DFT results

LC-ωPBE-D3(BJ)/SMD//B3LYP-D4 gives the HCl-mediated splitting of the Ge–O bond in the GeF3-OSi(OH)3 cluster model of germanium silicate in aqueous media (associative mechanism, 3 additional explicit waters, preformed etchant complex at 1 mol/L) (remark: this method missed its lab check) a G_rel of the reactant complex (RC) at 25 °C, with the infinitely separated reactants set to zero of 16.2 kJ mol⁻¹, a ΔG for forming the first intermediate, an adduct, from the separate reactants at 25 °C of -32.6 kJ mol⁻¹, a Gibbs free energy of TS2 (Ge–O bond formation) relative to the separated reactants at 25 °C of -12.9 kJ mol⁻¹, a relative Gibbs energy of the adduct INT2 (25 °C, separated reactants as zero) of -27.1 kJ mol⁻¹, an Int3 adduct free energy vs. free reactants (25 °C) of -35.4 kJ mol⁻¹ and a Gibbs free energy of the fourth intermediate (adduct) relative to the separated reactants at 25 °C of -13.9 kJ mol⁻¹.
ωB97M-V/SMD//B3LYP-D4 gives the aqueous oxidation of the Si-Si bond of Si(OH)F-Si on an edge of a ten-atom cage cut from silicon and capped with H, as on a (100) face (a cluster model of silicon) by H2SO5 (3 further explicit waters, etchant at 1 mol/L, its parts already together, multistep oxidation) (remark: this method missed its lab check) a G_rel of the reactant complex (RC) at 25 °C, with the infinitely separated reactants set to zero of 17.3 kJ mol⁻¹, a relative Gibbs energy of TS1 (Si-O bond forming and H transfer, 25 °C, separated reactants taken as zero) of 61.0 kJ mol⁻¹, a free energy ΔG of the reaction intermediate referenced to infinitely separated reactants (adduct, 25 °C) of 56.6 kJ mol⁻¹, a G(TS2) − G(separated reactants) for Si–O bond making, Si–Si and O–O bond breaking and H transfer at 25 °C of 70.2 kJ mol⁻¹ and a Gibbs free energy change from the separated reactants to the product complex at 25 °C of -511.0 kJ mol⁻¹.